First-principles data

When the neutral vanadium self-interstitial in Ba₃Hf₂VO₉ (space group P3̄m1, #164) (cell size N_atoms = 30) is calculated with GGA-PBEsol, the spin polarization near the Fermi level is 67.63 %, the net magnetic moment of the simulation cell (spin only) is 6 μB and the largest on-site spin moment is 1.951 μB.